Formula	Case	Method	Remark	Thermochemical threshold Eth(0 K) [eV]
gas-phase ion-pair formation e⁻ + AlMe2(SH) → AlMe2⁺ + SH⁻ + e⁻	-	r²SCAN-D4//ωB97X-D3(BJ)	not checked against measurements	8.13
gas-phase dissociative ionization e⁻ + GeMeCl2 → GeCl2 + CH3⁺ + 2 e⁻	-	CCSD(T)//ωB97X-D3(BJ)	not checked against measurements	11.06
gas-phase electron-impact dissociative ionization BaF₂ + e⁻ → F⁺ + BaF + 2e⁻	-	B2GP-PLYP-D3(BJ)//ωB97X-D3(BJ)	not checked against measurements	23.32
the gas-phase ion-pair formation e⁻ + ZnCpEt → ZnEt⁺ + Cp⁻ + e⁻	-	r²SCAN-D4//ωB97X-D3(BJ)	not checked against measurements	8.29
gas-phase electron-impact dissociative ionization HOCO + e⁻ → H⁺ + CO₂ + 2e⁻	parent molecule: hydroxyformyl radical	ωB97M-V//ωB97X-D3(BJ)	not checked against measurements	13.41
the gas-phase dissociative ionization e⁻ + HfCp(OH)2 → Hf(OH)2 + Cp⁺ + 2 e⁻	-	r²SCAN-D4//ωB97X-D3(BJ)	not checked against measurements	12.77
gas-phase dissociative ionization e⁻ + Te(NMe2)(OH) → Te(OH) + NMe2⁺ + 2 e⁻	-	r²SCAN-D4//ωB97X-D3(BJ)	not checked against measurements; a ground state's spin is unsure; the ion is taken intact, though it has a lower isomer	10.38
the gas-phase ion-pair formation e⁻ + SiF2(NHMe) → SiF2⁻ + NHMe⁺ (rearranged) + e⁻	-	ωB97M-V//ωB97X-D3(BJ)	not checked against measurements	7.84
gas-phase dissociative electron attachment e⁻ + In(C5Me5) → In + C5Me5⁻	-	B2GP-PLYP-D3(BJ)//ωB97X-D3(BJ)	not checked against measurements	1.77
gas-phase dissociative electron attachment e⁻ + SnCl3(OtBu) → SnCl2(OtBu) + Cl⁻	-	B2GP-PLYP-D3(BJ)//ωB97X-D3(BJ)	not checked against measurements	0.05
dissociative electron capture by gaseous RuHCl to give RuH + Cl⁻	-	ωB97M-V//ωB97X-D3(BJ)	not checked against measurements; a ground state's spin is unsure	-0.13
gas-phase dissociative ionization e⁻ + TeMe2 → TeMe + CH3⁺ + 2 e⁻	-	ωB97M-V//ωB97X-D3(BJ)	not checked against measurements	11.92
gas-phase dissociative electron attachment e⁻ + AlH2(nPr) → AlH2⁻ + nPr	-	B2GP-PLYP-D3(BJ)//ωB97X-D3(BJ)	not checked against measurements	2.28
the gas-phase dissociative ionization e⁻ + Nb(OH) → Nb⁺ + OH + 2 e⁻	-	PBE0-D3(BJ)//ωB97X-D3(BJ)	not checked against measurements; an atom's spin-orbit lowering may be too small	11.46
gas-phase electron-impact dissociative ionization AlCl₂Br + e⁻ → Br⁺ + AlCl₂ + 2e⁻	-	ωB97M-V//ωB97X-D3(BJ)	not checked against measurements	15.94
gas-phase dissociative ionization e⁻ + GaCl2(Me-amd) → GaCl(Me-amd) + Cl⁺ + 2 e⁻	Me-amd: N,N'-dimethylacetamidinato	ωB97M-V//ωB97X-D3(BJ)	not checked against measurements	17.51
gas-phase dissociative ionization e⁻ + MeOCH2CH2OMe → CH2OMe⁺ + CH2OMe + 2 e⁻	parent molecule: 1,2-dimethoxyethane	r²SCAN-D4//ωB97X-D3(BJ)	-	10.30
the gas-phase dissociative electron attachment e⁻ + (CF3)2CHOH → CF3CH(O)CF3⁻ + H	parent molecule: hexafluoroisopropanol	PBE0-D3(BJ)//ωB97X-D3(BJ)	not checked against measurements	1.29
gas-phase dissociative ionization e⁻ + SiMe(OEt)3 → Si(OEt)3⁺ + CH3 + 2 e⁻	-	ωB97M-V//ωB97X-D3(BJ)	not checked against measurements	9.92
gas-phase ion-pair formation e⁻ + 4-MeC6H4NH2 → C6H6N⁺ (SMILES Nc1cc[c]cc1) + CH3⁻ + e⁻	parent molecule: 4-methylaniline	ωB97M-V//ωB97X-D3(BJ)	not checked against measurements	11.97
the gas-phase dissociative electron attachment e⁻ + InCl2(OCH2CF3) → InCl(OCH2CF3)⁻ + Cl	-	ωB97M-V//ωB97X-D3(BJ)	not checked against measurements	0.41
electron-impact ion-pair formation from gas-phase RhF₄ giving RhF₃⁺ and F⁻	-	PBE0-D3(BJ)//ωB97X-D3(BJ)	not checked against measurements; a ground state's spin is unsure	11.03
the gas-phase dissociative electron attachment e⁻ + Mg(NMe2)(OH) → Mg(OH)⁻ + NMe2	-	B2GP-PLYP-D3(BJ)//ωB97X-D3(BJ)	not checked against measurements	1.79
gas-phase electron-impact dissociative ionization SiHCl₂Br + e⁻ → H⁺ + SiCl₂Br + 2e⁻	-	PBE0-D3(BJ)//ωB97X-D3(BJ)	not checked against measurements	17.26